Simulation summary

We ran PBEsol ΔSCF on HSE06 geometries on a Si atom (bonded to 4 O at 1.61 to 1.62 Å; bonded to the added O; 4.7 Å into the amorphous SiO2 from the interface) at interstitial O (charge -1; spin moment 1 μB; 4.1 Å into the amorphous SiO2 from the interface) in a stack of SiO2 on Si(001) under 1.5% biaxial compression (remark: atoms' shifts narrowly missed their lab check; one small model of the interface; includes a wider rearrangement of the stack; atoms move off their sites; a lower structure may be missing; the frozen core made Si's shifts 12% too large in test molecules) and found that its final-state (screening) part of the Si 2p shift (relative to the same atom without the defect) is 0.09 eV.